r2SCAN on HSE06 geometries predicts that a N–N defect pair (N_i–N_i) in hexagonal gallium(III) nitride (charge +1, spin 1/2, about C1 symmetry, nucleus: N with 2 N at 1.34 to 1.40 Å and 1 Ga at 1.87 Å, part of the defect and with the most spin, mean of 2 alike) has a quadrupole coupling eQVzz/h of ¹⁴N of 4.34 MHz and a net spin on the atom (in its Voronoi cell) of 0.366 electrons.
r2SCAN on HSE06 geometries gives a C–vacancy defect pair (CN–VN) in beta-silicon nitride [P63/m] (charge -1, spin 1/2, on the N site with 3 Si at a mean 1.73 Å and the N site with 3 Si at a mean 1.74 Å, about Cs symmetry, nucleus: N with 3 Si at 1.72 to 1.77 Å, 4.22 Å from the atom with the most spin, mean of 2 alike) a quadrupole coupling eQVzz/h of ¹⁴N of -2.30 MHz and a net spin on the atom (in its Voronoi cell) of 0.025 electrons.
r2SCAN on HSE06 geometries predicts that B at the Si position (BSi) in sinoite (disilicon dinitride oxide) (charge 0, spin 1/2, about C1 symmetry, nucleus: N with 1 B at 1.56 Å and 2 Si at 1.72 Å, 2.6 Å from the atom with the most spin) has a quadrupole coupling eQVzz/h of ¹⁴N of -1.73 MHz and a net spin on the atom (in its Voronoi cell) of 0.073 electrons.